DFT results

compound, case, functional, remark, result
amorphous In2O3, "O atom (bonded to 4 In; 3.93 Å from the defect) at interstitial H (charge -1; as H on metal; nearest metals In at 1.8 Å, In at 1.9 Å, In at 3.2 Å, In at 3.3 Å and In at 3.4 Å)", DFT (r2SCAN), "not checked against measurements; a learned potential made the glass; usually not the lowest form at this charge; includes a lasting rearrangement of the glass; without the cell's charged background, about 0.2 eV higher per unit of positive charge; with the core hole its sign may differ", initial-state O 1s core-level binding energy shift relative to the O average in the defect-free film -0.04 eV; change in the atom's initial-state O 1s binding energy on introducing the defect 0.28 eV
Si, "aluminum substitutional next to carbon at an interstitial site, charge -1", DFT (r2SCAN), such values missed their lab check; one k-point can split like atoms by about 0.3 eV; the frozen core may make Si's shifts 10 to 20% too large, "initial-state Si 2p core-level binding-energy shift relative to the perfect crystal, averaged over 3 atoms 4.0 Å from the defect center -0.43 eV; initial-state Si 2p core-level binding-energy shift relative to the perfect crystal, averaged over 2 atoms 4.4 Å from the defect center -0.25 eV; initial-state Si 2p core-level binding-energy shift relative to the perfect crystal, averaged over 2 atoms 4.7 Å from the defect center -0.46 eV"
"rearranged form of amorphous SiO2 with OH, after adsorbing 5.5 HCl per nm²", "removal of one surface atom as H2O(g), 1.45 nm² cell", HSE06//r2SCAN+rVV10, "not checked against measurements; a rebuilt layer, which a real surface needn't reach; an upper bound; one patch of a glass that a learned potential made", "removal energy at the easiest site found, with any ligands taken from the surface 0.67 eV"
bare (0001)-oriented ruthenium surface, "C atom (in C3H9Si; bonded to 3 H and Si) of reacted SiMe3Cl (split into C3H9Si (on Ru) and Cl (on Ru)), coverage 0.99 per nm²", r2SCAN ΔSCF on r2SCAN+rVV10 geometries, "its lab check passed, but had no case like this; other products may be lower", binding energy Eb of the carbon 1s level with respect to the Fermi energy after calibration to one experimental line 283.52 eV